Simulation summary

At the transition-state theory on HSE06-D3(BJ)//r2SCAN+rVV10 level, trimethylindium adsorbed on a full inhibitor layer of butanethiol (bound by BuSH + OH* → C4H9S* + H2O; 3.3 per nm²) on amorphous HfO2 with 6.7 OH per nm² (1.19 nm² cell) (remark: not checked against measurements; one patch of a glass that a learned potential made; with estimated vibrations) shows an Arrhenius activation energy for molecular desorption (250 °C) of 0.94 eV, a log10 of the molecular desorption rate constant in s⁻¹ at 150 °C of 7.8, a log10 of the molecular desorption rate constant in s⁻¹ at 250 °C of 9.9 and a log10 of the molecular desorption rate constant in s⁻¹ at 350 °C of 11.4.